Computed values

Compound & Space group & System & Method & Remark & Result \\
\hline
hydrolytic cleavage of the germanium–oxygen bond of the GeO$_2$ model compound Ge(OH)$_3$-OGe(OH)$_3$ by H$_3$O⁺ in aqueous acid & - & 1 M etchant, 2 more waters treated explicitly, associative channel & LC-ωPBE-D3(BJ)/SMD//B3LYP-D4 & this method missed its lab check; probably too high, as the hydronium must stay beside the bond & ΔG‡ at 25 °C (maximum rise in G from the reactants or any prior minimum) 48.5 kJ/mol; base-10 logarithm of the per-bond Eyring rate in s⁻¹ at 25 °C and an etchant concentration of 1 mol L⁻¹ 4.3 \\
nitrogen substituted on the oxygen site at the 180° domain wall on (010) in ferroelectric Pca2_1 HfO$_2$ & - & with the tetragonal pattern kept and the polar layers in register, at -2% biaxial strain across the polar axis, charge -1, defect at (0.25, 0.75, 0.25) of the non-polar parent's cell, 3-fold O site, one defect per 52 Å² of wall & r²SCAN+rVV10 & not checked against measurements; uncorrected for its images' field, which can attract the wall & energy difference between the two domains (absolute value) 0.001 eV \\
NbSi$_2$ & P6$_2$22 & molybdenum on the silicon site (Mo$_{Si}$) & optB86b-vdW on r²SCAN geometries & not checked against measurements & defect formation energy of dissolved Mo, chemical potentials fixed by bulk Mo and bulk Si 2.38 eV \\
Ta$_2$O$_5$ in the amorphous state & - & reaction Ta-O + H2S → Ta-SH + H-O of one molecule with one Ta-O bond, in the transition state of attack at Ta bonded to 5 O, leaving O bonded to 3 Ta at 100° and 141° to the reacting bond, a single 2.01 Å bond selected for low TS energy & r²SCAN+rVV10 & a learned potential made the glass; the attacked bond doesn't fully break; the product is barely a minimum & interatomic distance from the attacked Ta center to the leaving-group O 2.25 Å; Ta(attacked)–S(molecule) distance 2.57 Å; S–H distance (S from the molecule, H the transferred atom) 1.65 Å; separation between the departing oxygen and the hydrogen being transferred 1.13 Å \\
aqueous-phase oxidative attack of H$_2$SO$_5$ on the Ge–Ge bond of a Ge(GeH$_3$)$_2$(OH)-GeH$_3$ cluster representing germanium & - & 1 mol dm⁻³ preassociated etchant, 3 further water molecules treated explicitly, oxidation in one elementary step & PBE0-D3(BJ)/SMD//B3LYP-D4 & this method missed its lab check & G(reactant complex) − G(separated reactants) at 25 °C 1.1 kJ/mol; ΔG‡ relative to separated reactants for 2 Ge-O bonds forming, Ge-Ge bond breaking, O-O bond breaking and H transfer, 25 °C 84.5 kJ/mol; Gibbs energy ΔG of the post-reactive complex relative to the reactants at infinite separation (25 °C) -369.4 kJ/mol \\
silanol-terminated SiO$_2$ (α-cristobalite, (101) face) with 4.9 single ≡Si–OH sites per nm² & - & O atom (in C4H12NO3Si; bonded to O and C) of the adsorbed product of the step O-SiMe2(NMe2)* + O3 → O-SiMe(NMe2)(OOOMe)* (earlier: SiMe2(NMe2)2 binds at O-H and loses NMe2 as HNMe2), 0.61 nm⁻² coverage & HSE06 ΔSCF on r²SCAN+rVV10 geometries & its lab check passed, but had no case like this; the product may have lower forms; less sure, as electrons probably drifted into a level that the hole pulls down & E$_B$(O 1s) (adsorbate-free surface E$_{vac}$ = 0, calibrated to one experimental line) 539.56 eV; O 1s relative binding energy (substrate line set to zero) 1.61 eV \\
WO$_3$ in the amorphous state & - & reaction W-O + HF → W-F + H-O of one molecule with one W-O bond, scission of a representative 1.93 Å bond, with 6 O around the attacked tungsten and 2 W subtending 109° at the leaving oxygen & PBE0-D3(BJ) on r²SCAN+rVV10 geometries & a learned potential made the glass; its cells are open ones, with large voids & calculated electronic gap of the cell at k = 0 before the gas molecule enters 4.51 eV; calculated supercell band gap at Γ with the unreacted molecule nearby 4.52 eV \\
gas-phase ligand exchange Ir(hfac)(CO)2 + AlCl3 → IrCl(CO)2 + Al(hfac)Cl2 & - & hfac: hexafluoroacetylacetonate & ωB97X-D3(BJ) & - & entropy change at 298 K and 1 bar from the separated reactants to the singlet activated complex of step 1 of 2 -188.6 J/(mol K); change in zero-point energy from the free reactants to the transition state of step 1 of 2 on the singlet surface 1.7 kJ/mol \\
clean GaAs(110) surface after uptake of 8.9 Br atoms/nm² & - & 1.35 nm² supercell & r²SCAN+rVV10 & a rebuilt layer, which a real surface needn't reach & number of severed backbonds in the slab cell 14 \\
aqueous cleavage of the Si-O bond of SiF3-OAl(OH)3⁻ (a cluster model of a silicate of Al) by F⁻ & - & 1 M etchant, 3 more waters treated explicitly, associative channel & PBE0-D3(BJ)/SMD//B3LYP-D4 & this method missed its lab check; continuum solvation is poor at so high a charge; the metal has fewer neighbors than in many solids, so may react far more easily than its film; the metal may hold too few waters; forms with a further bridge, which can be much lower, were left out & ΔG‡ at 25 °C (maximum rise in G from the reactants or any prior minimum) 51.1 kJ/mol; base-10 logarithm of the per-bond Eyring rate in s⁻¹ at 25 °C and an etchant concentration of 1 mol L⁻¹ 3.8 \\
Si–N bond cleavage in the silicon nitride cluster model Si(NHSiH$_3$)$_2$(NH$_2$)-NHSiH$_3$ by HF with H$_3$PO$_4$ in aqueous solution & - & explicit solvation by 3 extra waters, 1 molar etchant in preassociated form, associative channel & ωB97M-V/SMD//B3LYP-D4 & this method missed its lab check & ΔE$_{el}$(separated reactants → reactant complex) -73.0 kJ/mol; electronic energy of the first saddle point (Si–F bond making with H transfer) relative to the separated-reactant asymptote -58.1 kJ/mol; ΔE$_{elec}$ of the first intermediate (adduct) vs. separated reactants -125.0 kJ/mol; electronic energy of the hydrogen-transfer transition state (TS2) referenced to the infinitely separated reactants -117.6 kJ/mol; electronic energy of the second intermediate (adduct) relative to the isolated reactants -133.7 kJ/mol; electronic energy of the third transition state (Si–N bond breaking) with respect to the separated reactants -106.3 kJ/mol \\
GaN & - & defect pair of magnesium on the gallium site and silicon on the gallium site (Mg$_{Ga}$–Si$_{Ga}$), charge 0, C1 symmetry, local vibrational mode: the 2nd highest of 9, mainly a stretch of N-Si & DFT (r2SCAN) & may lie within the host's longitudinal optical band & harmonic frequency ω 774 cm-1; harmonic LVM frequency ω with ³⁰Si instead of ²⁸Si as the defect Si atom 771 cm-1; ν̃_harm (¹⁴N → ¹⁵N at an N 1.78 Å from the defect Si) 760 cm-1 \\
one hydrogen atom introduced into the amorphous W$_{36}$Si$_{14}$N$_{50}$ structure & - & mean of the model structures & r²SCAN on a learned potential's geometries & a learned potential made the glass & ⟨l⟩ along the easiest endless path 1.9 Å \\
amorphous InGaZnO_x (In/Ga/Zn molar ratio 1/4/1) & - & O atom (bonded to 1 In and 2 Ga; 3.79 Å from the defect) at an O vacancy holding one H (charge -1; as H on metal; the missing O was bonded to 1 In and 3 Ga; nearest metals Ga at 1.8 Å, Ga at 2.0 Å, In at 2.5 Å, Ga at 2.5 Å and Ga at 3.1 Å) & DFT (r2SCAN) & such values missed their lab check; a learned potential made the glass; metals trap two of the electrons, and in HSE06 such forms are almost never as stable as charge +1 & ¹⁷O quadrupole coupling constant (C_Q) 3.96 MHz; quadrupolar asymmetry 0.68 \\
adsorbate-free monoclinic HfO$_2$($\bar{1}$11) & - & band of the symmetric Si-C stretch of CH3 bonded to Si (one mode per cell) at the reacting site after the step SiMe2(NMe2)2 → SiMe2(NMe2)* + NMe2*, 1.3 nm² surface cell & rev-vdW-DF2 & such values missed their lab check in r2SCAN+rVV10; the product may have lower forms & harmonic frequency ω 675 cm-1 \\
Al(CH$_3$)$_2$ adsorbed on the Br-precovered (8.6 nm⁻²), Al/Sc-terminated Al$_3$Sc(111) surface & - & supercell area of 1.16 nm² & optB88-vdW//rev-vdW-DF2 & the same calculation in rev-vdW-DF2 missed its lab check on clean surfaces; the layer rearranges into a higher form than its reference, and a lower one may exist; an adsorbed state may be short-lived; it binds differently on the clean surface & weakening of adsorption relative to the clean surface (positive if weaker) 0.18 eV \\
subsurface interstitial H under the Mo(111) surface & - & the most weakly bound atom of an adsorbed layer of 9.7 H atoms/nm² (5 per cell), with the others left on the surface, most stable site 2.15 to 4.3 Å deep & rev-vdW-DF2 & - & perpendicular height of hydrogen measured from the outermost atoms of the clean surface -4.69 Å; H–Mo NN distance 1.83 Å; distance from H to its nearest H neighbor in the adlayer 5.72 Å; q$_{Bader}$(H) -0.49 e \\
gaseous IrCp(CO)(PF3) & - & name: carbonyl(cyclopentadienyl)(trifluorophosphine)iridium & G0W0@ωB97X-D3(BJ)//ωB97X-D3(BJ) & not checked against measurements & negative of the energy of occupied level 25 relative to vacuum, counted from the highest, degenerate levels grouped 23.3 eV; negative of the energy of occupied level 26 relative to vacuum, counted from the highest, degenerate levels grouped 27.8 eV; negative of the energy of occupied level 27 relative to vacuum, counted from the highest, degenerate levels grouped 34.0 eV; negative of the energy of occupied level 28 relative to vacuum, counted from the highest, degenerate levels grouped 37.9 eV; negative of the energy of occupied level 29 relative to vacuum, counted from the highest, degenerate levels grouped 39.4 eV \\
Co & P63/mmc & step along [1-210] (that of faces tilted towards (10-10)) on the (10-11) surface, unreconstructed, terrace ending in a close pair of planes, one layer high, from the vicinal (40-43) surface with terraces 17.0 Å wide, lowest-energy edge termination in PBEsol, whose least coordinated atom is Co with 8 neighbours & RPBE on rescaled PBEsol geometries & the same calculation in r2SCAN+rVV10 missed its lab check; depends on the convention for the terraces' area, here their perpendicular projection & step energy per repeat unit along the edge 67 meV; E$_{step}$ per unit length 26.5 meV/Å \\
O vacancy near an interface of the Al$_2$O$_3$/SiO$_2$/Si(001) stack & - & lower Si(001)/a-SiO$_2$ interface (interface 4), 0.9 Å into the a-SiO$_2$, site bonded to 2 Si & hybrid DFT (HSE06) & one site in one model; this method missed its lab check & isotropic Si-29 hyperfine coupling constant of the atom with the largest spin density, charge state +1 -455.8 MHz \\
Ta$_5$N$_6$ & P6$_3$/mcm & manganese on the tantalum site (Mn$_{Ta}$), lowest-energy inequivalent site & RPBE on r²SCAN geometries & not checked against measurements; a structure wasn't relaxed in its final electronic state; the lone guest isn't fully relaxed & defect formation energy of dissolved Mn, chemical potentials fixed by bulk Mn and bulk Ta 0.74 eV \\
HfZrO$_4$ & Pc & gold on the hafnium site (Au$_{Hf}$), spin-polarized, total moment 1 μB at charge state -2 and 0 μB at charge state -3 & hybrid DFT (HSE06) & it has rearranged away from the named sites; one vibration describes it poorly; such barriers missed their lab check, and real ones can be far lower & height of the crossing point above the initial-state minimum in the configuration coordinate diagram, electron capture at q = -2 0.47 eV; electron capture barrier from Marcus theory (initial charge state -2) 0.09 eV \\
splitting of surface-bound N$_2$O into surface-bound NO and N on the iridium (111) surface already carrying 1.9 ethylcyclopentadienyl ligands per square nanometer & - & supercell area of 1.61 nm² & harmonic transition-state theory on RPBE//rev-vdW-DF2 & - & decadic logarithm of the reactive sticking coefficient at 300 °C in the absence of blocking by the layer -10.9 \\
IrO$_2$ & P4$_2$/mnm & migration of the sulfur interstitial, at the energy minimum S displaces one O atom and sits on its lattice site & DFT (r2SCAN) & not checked against measurements & classical energy barrier to three-dimensional migration (no ZPE) 2.21 eV; 3D migration energy barrier E$_m$ with zero-point correction 2.20 eV \\
the reaction Ti(N(CH3)2)3Cp(g) + 4 SiH2I2(g) → TiSi2(s) + CpH(g) + 2 SiI4(g) + 3 CH3NCH2(g) + 5 H2(g) & - & - & rev-vdW-DF2 & this method missed its lab check, putting depositions too far uphill & electronic energy of reaction 3.89 eV; ΔG$_{rxn}$ (200 °C, each gas at 1 bar) -0.23 eV; ΔG$_{rxn}$ (300 °C, each gas at 1 bar) -0.96 eV; ΔG$_{rxn}$ (400 °C, each gas at 1 bar) -1.70 eV \\
monoclinic (P21/c) ZrO2 with Ce on 12.5% of the cation sites, with the dopants filling adjacent cation planes in turn, normal to the polar phase's a axis & - & stress-free, Zr28Ce4O64 cell & hybrid DFT (HSE06) & not checked against measurements & shortest cell edge in the pseudocubic setting 5.205 Å; intermediate axis length of the pseudocubic unit cell 5.228 Å; pseudocubic long-axis length 5.374 Å \\
La/Nb co-substituted Pca2₁ HfO$_2$ (La on 6.25% of cation sites, Nb on 6.25% of cation sites) & - & polar-phase (001) in-plane lattice, ε$_∥$ = -2%, this phase in its lowest-energy epitaxial orientation, single quasirandom Hf$_{28}$La$_2$Nb$_2$O$_{64}$ supercell & r²SCAN+rVV10 & - & cell volume normalized per cation site 33.69 Å3; in-plane film stress, averaged over the two in-plane directions (tensile > 0) -1.1 GPa \\
amorphous InGaZnO_x (In/Ga/Zn molar ratio 3/1/2) & - & O atom (bonded to 2 In, 1 Ga and 1 Zn; 3.45 Å from the defect) at interstitial H (charge +1; as a hydroxyl; nearest metals In at 2.5 Å, Ga at 2.5 Å, In at 2.6 Å, In at 2.7 Å and Zn at 2.8 Å) & LAK on r²SCAN geometries & such values missed their lab check; a learned potential made the glass & ¹⁷O quadrupole coupling constant (C_Q) -2.63 MHz \\
the aqueous cleavage of the Sc-N bond of Sc(OH)F(H2O)-NHSc(OH)2(H2O) (a cluster model of ScN) by acid hydrolysis with H3O⁺ & - & 3 further explicit waters, etchant at 1 mol/L, hydrolysis & PBE0-D3(BJ)/SMD//B3LYP-D4 & this method missed its lab check; includes the metal's uptake of water; the metal may hold too few waters; forms with a further bridge, which can be much lower, were left out & G(reactant complex) − G(separated reactants) at 25 °C -103.6 kJ/mol; G$_{rel}$(TS) referenced to separated reactants, Sc-N bond cleavage plus H transfer, 25 °C -53.4 kJ/mol; Gibbs energy ΔG of the post-reactive complex relative to the reactants at infinite separation (25 °C) -163.9 kJ/mol \\
InP(110)-supported Mg_6 cluster (bare support) & - & most stable structure located, not reacted with the substrate & r²SCAN+rVV10 & this method missed its lab check; a larger cell may hold a lower, longer shape; rests on an intact structure that is metastable against reacting with the surface; the flat form isn't level & energy cost of dividing into two surface-bound clusters with 4 and 2 atoms 1.19 eV \\
N vacancy near the heterointerface of Al$_{0.5}$Ga$_{0.5}$N grown pseudomorphically on GaN(0001) & - & 4.1 Å inside the Al$_{0.5}$Ga$_{0.5}$N layer from interface 2, the (000$\bar{1}$) N-polar face of GaN meeting Al$_{0.5}$Ga$_{0.5}$N, Al_2Ga_2 site & DFT (r2SCAN) & one site in one model; the same calculation in HSE06 missed its lab check & spacing of the (q/q−1) and (q+1/q) charge transition levels, U_eff = ε(q/q−1) − ε(q+1/q), at q = +2 0.00 eV; spacing of the (q/q−1) and (q+1/q) charge transition levels, U_eff = ε(q/q−1) − ε(q+1/q), at q = +1 2.66 eV; spacing of the (q/q−1) and (q+1/q) charge transition levels, U_eff = ε(q/q−1) − ε(q+1/q), at q = 0 0.38 eV \\
initially bare Ag(100), after adsorbing 12.0 F per nm² & - & 1.33 nm² cell & r²SCAN+rVV10 & a rebuilt layer, which a real surface needn't reach & ⟨q$_{Bader}$⟩ before modification, lifted surface Ag bonded to 5 added F -0.02 e; mean Bader charge after the modification, lifted surface Ag bonded to 5 F of the added atoms 0.79 e; average length of the intact Ag–Ag back bonds before surface modification, for a lifted surface Ag that binds 5 added F 2.883 Å; post-modification mean bond distance of intact back bonds to Ag for lifted surface Ag coordinated by 5 added F 3.235 Å \\